DFT results

HSE06 + spin-orbit coupling run on BaAg2SnTeS3 in P1 finished: intrinsic thermopower at 600 K with a scattering rate proportional to the density of states = -427 uV/K
r²SCAN + spin-orbit coupling run on BaLaAuTeSe2 in Cmcm finished: intrinsic thermopower at 600 K with a scattering rate proportional to the density of states = 275 uV/K
HSE06 + spin-orbit coupling run on EuGe2-type BaSi2 finished: intrinsic thermopower at 300 K with a scattering rate proportional to the density of states = -6 uV/K, intrinsic thermopower at 600 K with a scattering rate proportional to the density of states = -14 uV/K, intrinsic thermopower at 900 K with a scattering rate proportional to the density of states = -20 uV/K
r²SCAN + spin-orbit coupling run on barium bismuth indium selenide Ba2BiInSe5 in Cmc21 finished: intrinsic thermopower at 600 K with a scattering rate proportional to the density of states = -845 uV/K
r²SCAN + spin-orbit coupling run on Ba2Cu2O5 in Pna21 (remark: The undoped crystal's own electrons and holes change the coefficient by 10 μV/K or more up to 10¹⁹ per cm³ at 900 K, and the second set's often at heavier doping and lower temperature too. Those values, of which some even have their sign reversed, hang on the gap, and on giving electrons and holes the same relaxation time. r2SCAN usually makes a gap too narrow; The holes are so heavy that they may hop rather than move in bands, which the calculation assumes) finished: intrinsic thermopower at 600 K with a scattering rate proportional to the density of states = -960 uV/K
HSE06 + spin-orbit coupling run on BaInGeF in P4/nmm finished: intrinsic thermopower at 300 K with a scattering rate proportional to the density of states = -7 uV/K
r²SCAN + spin-orbit coupling run on Rb5InPb8 intermetallic in R-3m (remark: The undoped crystal's own electrons and holes change the coefficient by 10 μV/K or more up to 10¹⁹ per cm³ at 600 K and up to 10²⁰ at 900 K, and the second set's often at heavier doping and lower temperature too. Those values hang on the gap, and on giving electrons and holes the same relaxation time. r2SCAN usually makes a gap too narrow. HSE06 gives these bands a gap of 0.50 eV) finished: intrinsic thermopower at 900 K with a scattering rate proportional to the density of states = -6 uV/K
r²SCAN + spin-orbit coupling run on GaS in P-6m2 finished: intrinsic thermopower at 900 K with a scattering rate proportional to the density of states = 538 uV/K
r²SCAN + spin-orbit coupling run on scandium rhodium carbide ScRh3C in Pm-3m (remark: The undoped crystal's own electrons and holes change the coefficient by 10 μV/K or more up to 10²¹ per cm³ at 300 K, up to 10²¹ at 600 K and up to 10²¹ at 900 K, and the second set's often at heavier doping and lower temperature too. Those values, of which some even have their sign reversed, hang on the overlap, and on giving electrons and holes the same relaxation time. r2SCAN can close a real gap. HSE06 gives these bands no gap) finished: intrinsic thermopower at 300 K with a scattering rate proportional to the density of states = 65 uV/K, intrinsic thermopower at 600 K with a scattering rate proportional to the density of states = 22 uV/K, intrinsic thermopower at 900 K with a scattering rate proportional to the density of states = 2 uV/K
HSE06 + spin-orbit coupling run on hafnium phosphide HfP2 in Pnma finished: intrinsic thermopower at 300 K with a scattering rate proportional to the density of states = -6 uV/K, intrinsic thermopower at 600 K with a scattering rate proportional to the density of states = -3 uV/K, intrinsic thermopower at 900 K with a scattering rate proportional to the density of states = 6 uV/K
r²SCAN + spin-orbit coupling run on lithium strontium silicide LiSr2Si3 in Fddd (remark: The undoped crystal's own electrons and holes change the coefficient by 10 μV/K or more up to 10²⁰ per cm³ at 300 K, up to 10²⁰ at 600 K and up to 10²¹ at 900 K, and the second set's often at heavier doping and lower temperature too. Those values, of which some even have their sign reversed, hang on the gap, and on giving electrons and holes the same relaxation time. r2SCAN usually makes a gap too narrow) finished: intrinsic thermopower at 600 K with a scattering rate proportional to the density of states = 7 uV/K, intrinsic thermopower at 900 K with a scattering rate proportional to the density of states = 5 uV/K
HSE06 + spin-orbit coupling run on tantalum cobalt aluminum antimonide Ta2Co2AlSb in I-42d finished: intrinsic thermopower at 600 K with a scattering rate proportional to the density of states = 26 uV/K
r²SCAN + spin-orbit coupling run on PbNb3S6 in P63/mcm (remark: The undoped crystal's own electrons and holes change the coefficient by 10 μV/K or more up to 10²¹ per cm³ at 300 K, up to 10²¹ at 600 K and up to 10²¹ at 900 K, and the second set's often at heavier doping and lower temperature too. Those values hang on the overlap, and on giving electrons and holes the same relaxation time. r2SCAN can close a real gap. HSE06 gives these bands no gap) finished: intrinsic thermopower at 900 K with a scattering rate proportional to the density of states = 0 uV/K
r²SCAN + spin-orbit coupling run on Ca3AsBr3 in Pm-3m finished: intrinsic thermopower at 900 K with a scattering rate proportional to the density of states = 104 uV/K
r²SCAN + spin-orbit coupling run on CaGaGe in P63/mmc (remark: The undoped crystal's own electrons and holes change the coefficient by 10 μV/K or more up to 10²¹ per cm³ at 300 K, up to 10²¹ at 600 K and up to 10²¹ at 900 K, and the second set's often at heavier doping and lower temperature too. Those values, of which some even have their sign reversed, hang on the overlap, and on giving electrons and holes the same relaxation time. r2SCAN can close a real gap. HSE06 gives these bands no gap) finished: intrinsic thermopower at 300 K with a scattering rate proportional to the density of states = -1 uV/K
HSE06 + spin-orbit coupling run on Ba2P7Cl in P21/m finished: intrinsic thermopower at 900 K with a scattering rate proportional to the density of states = -168 uV/K
r²SCAN + spin-orbit coupling run on potassium copper vanadium sulfide K2CuVS4 in Fddd (remark: The undoped crystal's own electrons and holes change the coefficient by 10 μV/K or more up to 10¹⁸ per cm³ at 900 K, and the second set's often at heavier doping and lower temperature too. Those values hang on the gap, and on giving electrons and holes the same relaxation time. r2SCAN usually makes a gap too narrow. HSE06 gives these bands a gap of 2.29 eV) finished: intrinsic thermopower at 600 K with a scattering rate proportional to the density of states = 328 uV/K
r²SCAN + spin-orbit coupling run on Ba2Ca2Sb2S in I4/mmm (remark: The undoped crystal's own electrons and holes change the coefficient by 10 μV/K or more up to 10¹⁸ per cm³ at 900 K, and the second set's often at heavier doping and lower temperature too. Those values hang on the gap, and on giving electrons and holes the same relaxation time. r2SCAN usually makes a gap too narrow. HSE06 gives these bands a gap of 0.88 eV) finished: intrinsic thermopower at 300 K with a scattering rate proportional to the density of states = -480 uV/K
HSE06 + spin-orbit coupling run on magnesium titanium nitride MgTiN2 in R-3m finished: intrinsic thermopower at 600 K with a scattering rate proportional to the density of states = 87 uV/K
HSE06 + spin-orbit coupling run on barium gold selenide BaAuSe3 in P21/m finished: intrinsic thermopower at 300 K with a scattering rate proportional to the density of states = 0 uV/K, intrinsic thermopower at 600 K with a scattering rate proportional to the density of states = -1 uV/K
HSE06 + spin-orbit coupling run on SrLaTa2O3N3 in P1 finished: intrinsic thermopower at 900 K with a scattering rate proportional to the density of states = -930 uV/K
HSE06 + spin-orbit coupling run on Sr3In5 in Cmcm finished: intrinsic thermopower at 300 K with a scattering rate proportional to the density of states = 0 uV/K, intrinsic thermopower at 600 K with a scattering rate proportional to the density of states = 4 uV/K, intrinsic thermopower at 900 K with a scattering rate proportional to the density of states = 9 uV/K
r²SCAN + spin-orbit coupling run on Ba3P14 in P21/c finished: intrinsic thermopower at 900 K with a scattering rate proportional to the density of states = -775 uV/K
r²SCAN + spin-orbit coupling run on Pt2S3 in R-3m (remark: The undoped crystal's own electrons and holes change the coefficient by 10 μV/K or more up to 10²¹ per cm³ at 300 K, up to 10²¹ at 600 K and up to 10²¹ at 900 K, and the second set's often at heavier doping and lower temperature too. Those values hang on the overlap, and on giving electrons and holes the same relaxation time. r2SCAN can close a real gap. HSE06 gives these bands no gap) finished: intrinsic thermopower at 300 K with a scattering rate proportional to the density of states = 7 uV/K, intrinsic thermopower at 900 K with a scattering rate proportional to the density of states = 19 uV/K